DFT results

breaking of the Si-N bond of the SiN_x model cluster SiF3-NHSiH3 by the HF/H3O⁺ pair in water, microsolvated by 3 additional H2O, c(preassociated etchant) = 1 mol/L, associative path | ωB97M-V/SMD//B3LYP-D4 (remark: this method missed its lab check) | ΔE_elec of the reactant complex vs. separated reactants -27.0 kJ/mol | Eel(INT1, adduct) − Eel(separated reactants) -60.8 kJ/mol | ΔE_elec of the H-transfer transition state TS2 vs. separated reactants -57.8 kJ/mol | electronic energy of the addition intermediate Int2 relative to the separated-reactant asymptote -94.6 kJ/mol
the aqueous cleavage of the Si-C bond of SiF3-CH3 (a cluster model of a low-k organosilicate) by water (helped by ethylenediamine), 3 further explicit waters, etchant at 1 mol/L, associative path | ωB97M-V/SMD//B3LYP-D4 (remark: this method missed its lab check) | ΔE_elec of the reactant complex vs. separated reactants -17.4 kJ/mol | electronic energy ΔE of transition state 1 (hydrogen transfer and Si–O bond formation) referenced to the free reactants -14.2 kJ/mol | Eel(INT1, adduct) − Eel(separated reactants) -85.2 kJ/mol | electronic energy of the second transition state relative to the separated reactants (Si-O forms and H transfer) -42.5 kJ/mol | electronic energy of the addition intermediate Int2 relative to the separated-reactant asymptote -60.0 kJ/mol | ΔEel(TS3, Si–C cleavage + H transfer) vs. separated reactants 50.1 kJ/mol
aqueous cleavage of the Ge-H bond of GeH(GeH3)2-H (a cluster model of germanium) by HF with acetic acid, adduct-free direct pathway, 1 M etchant as a preformed complex, 3 added explicit waters | ωB97M-V/SMD//B3LYP-D4 (remark: this method missed its lab check) | ΔE_elec of the reactant complex vs. separated reactants -28.4 kJ/mol | electronic energy of the transition state relative to the separated reactants (Ge-F forms, Ge-H breaks and 5 H transfers) 86.5 kJ/mol | electronic energy of the product complex relative to the isolated reactants -25.6 kJ/mol
aqueous reaction of HF2⁻ and NH4⁺ with Si(NHSiH3)2F-NHSiH3 (a model cluster for Si3N4) that breaks the Si–N bond, microsolvated by 3 additional H2O, c(preassociated etchant) = 1 mol/L, associative path | ωB97M-V/SMD//B3LYP-D4 (remark: this method missed its lab check) | ΔE_elec of the reactant complex vs. separated reactants -26.6 kJ/mol | electronic energy of TS1 (Si–F bond formation) relative to the isolated reactants -17.5 kJ/mol | Eel(INT1, adduct) − Eel(separated reactants) -55.8 kJ/mol | ΔE(TS2, 2 H transfers) relative to separated reactants -38.0 kJ/mol | electronic energy of the addition intermediate Int2 relative to the separated-reactant asymptote -80.3 kJ/mol | electronic energy of the third saddle point (Si-N breaking) relative to the separated-reactant limit -52.3 kJ/mol